SiO2 on Si(001) (model 2), Si dangling bond (backed by three Si, a centre of the Pb family) near the interface, 1.1 Å into the Si from interface 1, Fermi level at the VBM of Si, against H2 molecules by HSE (remark: one site in one model; not checked against measurements) -> formation energy from the H-passivated site (charge +1) 1.16 eV, formation energy from the H-passivated site (charge 0) 1.08 eV, formation energy from the H-passivated site (charge -1) 2.07 eV